## α-quartz SiO2 [P3221]
r2SCAN+rVV10 results
remark: with most of the surface rearranged
average surface energy γ_avg of the Wulff particle: 1.41 J/m²
Wulff area ratio A_{hkl}/A_total for the dominant form: 88 %
Wulff shape flatness: 1.14
particle elongation (Gibbs–Wulff construction): 1
sphericity of the equilibrium crystal shape: 0.83
5 nm particle formation energy: -2.899 eV atom⁻¹
expt.: mean surface energy 0.78 J/m² (quartz, powder)

## Ac3GeS2 (100) surface [Pmma]
r2SCAN results
γ_surf: 0.62 J/m²

## magnesium selenide [Pa-3]
r2SCAN+rVV10 results
volume per atom: 24.0 Å^3/atom

## RbInO2 [Pbca]
r2SCAN results
formation energy from the elements: -1.68 eV atom⁻¹

## Nb3V7O20 [Cm]
r2SCAN results
remark: the magnetic order is undecided
magnetic moment: 0.33 μ_B/atom

## AgGa5S8 [P-4]
HSE06 results
calculated smallest valence-to-conduction band separation at the same k-point: 2.25 eV
calculated band gap with SOC: 2.23 eV

## Ca3MgTe4 [R-3m]
r2SCAN+rVV10 results
magnetic moment: 0.00 μ_B/atom

## Si4B4O7N4H2 [P-1]
DD-r2SCANH results
calculated bandgap: 7.98 eV

## Ag2BiCuAl4O12 [P-1]
r2SCAN results
B0: 212 GPa

## Cu3Ta4O12 [Im-3]
r2SCAN results
formation energy from the elements: -2.42 eV atom⁻¹

## Ba2Ge4MoSi3O18 [Pm]
r2SCAN results
volumetric mass density: 4.44 g/cm^3
cohesive energy of the solid: 5.65 eV atom⁻¹

## CsLa2SbS2 (0001) surface [P-3m1]
r2SCAN+rVV10 results
γ_surf: 0.48 J/m²

## Bi3AsO6 [P-1], (010) surface, against: water
band alignment (HSE06, as a correction to r2SCAN+rVV10) results
CBM energy above the H⁺/H₂ level at pH 7 (HSE06): 0.97 eV
VBM offset below the O₂/H₂O redox level at pH 7 (HSE06): 1.18 eV
min(HER margin, OER margin) at pH = 7 from HSE06: 0.97 eV

## titanium oxynitrate [Cmc2_1]
r2SCAN+U+rVV10 results
volume per atom: 12.0 Å^3/atom

## AlIr2O6 (110) surface [Pbcn]
r2SCAN results
γ_surf: 1.62 J/m²

## Mg5FeSiO8 [Immm], (001) surface
r2SCAN results
γ_surf: 0.97 J/m²

## Mg2SeS [R-3m]
r2SCAN+rVV10 results
volumetric mass density: 3.51 g/cm^3
energy relative to the most stable decomposition products: 13 meV/atom
cohesive energy of the solid: 3.93 eV atom⁻¹

## tetragonal Nb3Si (110) surface
r2SCAN results
γ_surf: 2.19 J/m²

## BiCu24As7S32 [P-42m]
r2SCANh results
volume per atom: 18.3 Å^3/atom

## La2Ti3O9 [P2/m]
HSE06 results
calculated bandgap: 3.32 eV

## VSiO3 [C2/c]
r2SCAN+U results
magnetic moment: 0.00 μ_B/atom

## ScTi2O [P4/nmm]
r2SCAN results
B0: 131 GPa

## H2SiCO [Pnma]
HSE06 results
calculated smallest valence-to-conduction band separation at the same k-point: 6.09 eV

## indium monochloride (131) surface [Cmcm]
r2SCAN+rVV10 results
γ_surf: 0.23 J/m²

## La6Ce3N10 [R-3m]
r2SCAN results
volume per atom: 17.6 Å^3/atom

## BeCoAlO4 [P4122], (001) surface, no spin
r2SCAN results
ionisation energy: 5.53 eV

## TaNb8Te [P2_1/c]
r2SCAN results
volumetric mass density: 8.64 g/cm^3
energy relative to the most stable decomposition products: 52 meV/atom
cohesive energy of the solid: 6.22 eV atom⁻¹
DOS at the Fermi level: 1.11 per eV per atom

## NiPb [P4/nmm]
r2SCAN results
remark: the magnetic order is undecided
largest atomic magnetic moment: 0.83 Bohr magnetons
volume magnetization μ0M: 0.00 T
magnitude of the spin polarisation P at the Fermi energy: 0.00 %
lowest energy among non-FM spin configurations, referenced to FM: 0.0 meV per magnetic atom

## CaYAl [P6_3/mmc]
r2SCAN results
shear modulus: 34 GPa
elastic modulus: 82 GPa

## PbB2O4 [P2/c]
r2SCAN results
volumetric mass density: 5.75 g/cm^3
energy relative to the most stable decomposition products: 29 meV/atom
cohesive energy of the solid: 6.03 eV atom⁻¹
expt.: PbB2O4 (phase not stated): density 5.598 g/cm³

## MgPd2In [I4/mmm]
r2SCAN results
volume per atom: 16.6 Å^3/atom

## Ti2Ag3C [P-3m1], (0001) surface
the study of adsorption in HSE06+D4 (starting from r2SCAN's structures) results
remark: on one of two sides that nearly tie
O* adsorption energy ΔE_ads (hybrid DFT, HSE06+D4): 2.51 eV